First-principles data

* TmHf₅NiTe₂ (#38): r²SCAN formation energy -0.57 eV per atom
* CoAlF₆ (#225): PBE formation energy -2.59 eV per atom
* BaPb₂Bi (#123): r²SCAN formation energy -0.50 eV per atom
* VOF (vanadium(III) oxyfluoride) (#8): r²SCAN+U formation energy -2.84 eV per atom
* Na₂LiGdBr₆ (#146): r²SCAN+rVV10 formation energy -1.89 eV per atom
* EuCo2Si2 (I4/mmm): PBE formation energy -0.67 eV per atom
* Y₃Pd₄Ga₇ (#71): r²SCAN formation energy -0.80 eV per atom
* Nd₂RuOs₃B₄ (#5): PBE formation energy -0.44 eV per atom
* CuBr₂ (copper(II) bromide) (#12): r²SCAN formation energy -0.44 eV per atom [lab value: formation enthalpy -141 kJ/mol, or -0.487 eV/atom]
* Ni3S2 (R32): PBE formation energy -0.37 eV per atom [lab value: formation enthalpy -216.3 kJ/mol (hexagonal, 298 K)]
* Na₂Li₃AuS₃ (#39): r²SCAN formation energy -1.20 eV per atom
* RbCrH₄ (#160): r²SCAN formation energy -0.14 eV per atom
* NaTl-type NaIn: PBE formation energy -0.16 eV per atom
* Y2CuAgSb4 (I-42m), no spin: r²SCAN formation energy -0.59 eV per atom
* Ba₂FeMoO₆ (barium iron molybdate) (#123): r²SCAN formation energy -2.55 eV per atom
* GdAu₂ (#180): r²SCAN formation energy -0.76 eV per atom
* RbLuMgSe₃ (#63): r²SCAN+rVV10 formation energy -1.77 eV per atom
* TlCuTe (P63/mmc): r²SCAN+rVV10 formation energy -0.17 eV per atom
* LaPtSb (P63mc): PBE formation energy -1.18 eV per atom
* B2O3 (P212121): r²SCAN+rVV10 formation energy -2.50 eV per atom [lab value: B2O3 (phase not stated): formation enthalpy -305.3 kcal/mol (298 K)]
* Ag₂ZrF₈ (#97): r²SCAN formation energy -2.51 eV per atom
* Sr₂H₃Cl (#164): r²SCAN+rVV10 formation energy -1.27 eV per atom
* KMg₂Au₃ (#191): r²SCAN formation energy -0.40 eV per atom
* ScPt₄AuGe (#123): r²SCAN formation energy -0.78 eV per atom